Simulation summary

- ZrAuCu (space group P-6m2), (11-20) surface, 8.9 Å film: DFT-r2SCAN near-Fermi-level density of states (DOS, window half-width ≈ 0.2 eV) 0.902 states/eV per atom
- Mn3Nb2Ta (space group P4/mmm, tetragonal), (110) facet, t_film = 4.3 Å: DFT-PBEsol net magnetization 0.44 μB per atom
- Sn4InPd3La2 (space group P-4m2, tetragonal), neutral Sn vacancy (VSn) (site 2 of 3), cell size N_atoms = 30: r²SCAN+SOC near-Fermi-level density of states (DOS, window half-width ≈ 0.4 eV) 0.429 states/eV per atom
- D019 InTi3, Mo incorporated on the Ti sublattice (MoTi), 1/18 substitution: r²SCAN+SOC near-Fermi-level density of states (DOS, window half-width ≈ 0.4 eV) 1.109 states/eV per atom
- ZnLiNaTe2 (space group P3m1, trigonal): DFT-HSE06 theoretical band-gap energy 1.77 eV
- CuPt2 (space group I4/mmm, tetragonal), (001) facet, t_film = 11.2 Å: DFT-r2SCAN γ_surf 1.99 J/m^2
- RbUAuTe3 (space group Cmcm), (110) surface, 12.5 Å film: DFT (LDA) net magnetization 0.33 μB per atom
- AgTi2 (space group I4/mmm, tetragonal), (100) facet, t_film = 4.4 Å: BEEF-vdW near-Fermi-level density of states (DOS, window half-width ≈ 0.2 eV) 1.752 states/eV per atom
- CoMg4 (space group C2/c, monoclinic), (001) facet, t_film = 7.8 Å: DFT-HSE06 theoretical band-gap energy 0.00 eV
- GaIn3Se3S (space group Pm, monoclinic), 2D sheet, 2-layer slab: rVV10 theoretical lowest direct band-gap energy E_dir 0.895 eV
- Al2AuZr (space group P4/mmm, tetragonal), Zn incorporated on the Al sublattice (ZnAl), 1/16 substitution: DFT-PBEsol near-Fermi-level density of states (DOS, window half-width ≈ 0.4 eV) 0.405 states/eV per atom
- NiRh5 (space group P4/mmm, tetragonal), (110) facet, t_film = 3.8 Å: vdW-DF2 theoretical band-gap energy 0.00 eV
- CoRh2Hf (space group P4/mmm, tetragonal): rMS-RPBEl near-Fermi-level density of states (DOS, window half-width ≈ 0.4 eV) 0.737 states/eV per atom, spin polarization P close to the Fermi level -23.96 %, largest on-site spin moment 2.006 μB
- Sn3Cu2, (0001) surface slab, ca. 8 Å thick, outermost copper exchanged for nickel: DFT-PBEsol (remark: doubtful) near-Fermi-level density of states (DOS, window half-width ≈ 0.2 eV) 0.635 states/eV per atom
- LaAgIn5 (space group P4/mmm), neutral In interstitial, 28-atom cell, from the pure elements: DFT-PBEsol defect formation energy 0.55 eV
- HgCd3Mg2Te6 (space group P3m1, trigonal), neutral Mg vacancy (VMg) (site 2 of 2), cell size N_atoms = 36: BEEF-vdW (remark: doubtful) theoretical largest energy gap near the Fermi level 0.442 eV